Simulation summary

Task: estimate the revPBE+D3(BJ) result for a sheet of orthorhombic GeAsSe (Pnna) (thickness of 2 layers).
Answer: electron affinity 3.82 eV

Task: estimate the hybrid DFT (HSE06) result for a sheet of MnNiCl₄.
Answer: electron affinity 4.00 eV

Task: estimate the DFT-PBE result for a sheet of monoclinic MoSTe (Cm) (thickness of 2 layers) (remark: doubtful).
Answer: electron affinity 3.61 eV

Q: What does DFT (LDA) give for a (110)-oriented tetragonal Pb₄SnSe₅ surface (I4/mmm) (12.1 Å slab)?
A: The electron affinity is 3.86 eV.

Q: What does r²SCAN+D3(BJ) give for a (100)-oriented tetragonal Ga₃PAs₂ surface (I4̄m2) (7.9 Å slab)?
A: The electron affinity is 4.02 eV.

Task: estimate the DFT-PBEsol result for a (11-20) film of KCaCO₃F (ca. 8 Å thick, outermost oxygen exchanged for sulfur).
Answer: electron affinity 2.11 eV

Task: estimate the DFT (LDA) result for a (111)-oriented antifluorite K₂PtCl₆ surface (11.5 Å slab).
Answer: electron affinity 4.99 eV

Q: What does DFT-PBE give for a (112̄0)-oriented trigonal ordered CdS₀.₅Se₀.₅ surface (P3m1) (8.6 Å slab)?
A: The electron affinity is 4.29 eV.